{"formula": "TiF4 adsorbed on α-cristobalite SiO2(101) with 4.9 × 10¹⁴ single silanols per cm²", "case": "molecularly adsorbed at 0.61 per nm²", "xc": "HSE06-D3//r2SCAN+rVV10", "remark": "the same calculation in r2SCAN+rVV10 missed its lab check", "adsorption energy (negative if bound) [eV]": -0.99}